Formula	Symmetry	System	lab value	Method	Remark	Result
orthorhombic Al4Co2Ru3Ta	Amm2	-	-	HSE06	doubtful: it includes the strain energy of another functional's geometry	enthalpy of formation -0.71 eV atom⁻¹
monoclinic GeO2	P21/c	(001) surface, 4.4 Å film	bulk GeO2 (amorphous): optical gap = 5.6 eV (absorption edge, fused glass)	HISS	-	computed energy band gap 4.47 eV
Y2Sc3InN6	C2	neutral Sc vacancy (site 2 of 3), 36-atom cell	-	r²SCAN	-	average outward displacement of the defect's nearest neighbors 0.191 angstrom; largest atomic shift in the host crystal 0.226 angstrom
blue gold (AuIn2)	-	germanium-on-indium substitution (Ge(In)), 1 out of 16	-	r2SCAN+SOC	-	D(E) averaged from about 0.4 eV below to about 0.4 eV above E_F 0.313 states/eV per atom
double perovskite Ba2LuO6Sb	-	neutral antimony vacancy (V(Sb)), simulation box of 40 atoms	-	r²SCAN	-	M_tot per cell 5 Bohr magnetons; maximum spin magnetic moment on a single atom 0.580 Bohr magnetons
tetragonal AlMoSb(100)	I4mm	film 5.2 angstroms in thickness	-	r²SCAN	-	surface energy 1.74 J m-2
orthorhombic Bi2S2Se	Immm	arsenic-on-selenium substitution (As(Se)), 11.1% As-doped	-	PBEsol	doubtful	computed maximum gap around the Fermi energy 0.393 eV
tetragonal FeIrSi2Y(100)	I-4m2	film 4.0 angstroms in thickness	-	PBEsol	-	computed energy band gap 0.00 eV
orthorhombic IrPTe(001)	Pbca	film 6.1 angstroms in thickness	-	PBEsol	-	computed energy band gap 0.75 eV
trigonal CsF6KRh	P3m1	-	-	r²SCAN	-	ρ_calc 4.251 g/cm^3; average nearest-neighbor distance 2.158 angstrom; lattice parameter along the a axis 6.002 angstrom; lattice parameter c 4.870 angstrom; average distance from Cs to its 12 nearest neighbors 3.053 angstrom; average distance from K to its 12 nearest neighbors 3.032 angstrom
FrLuSe2	R-3m	(11-20) surface, 4.1 Å film	-	r2SCAN+rVV10	-	E_vac − E_CBM 2.15 eV
cubic AlMgNi2(110)	Fm-3m	film 8.3 angstroms in thickness	-	PET-OMat-S (machine-learned potential)	-	surface energy 1.35 J m-2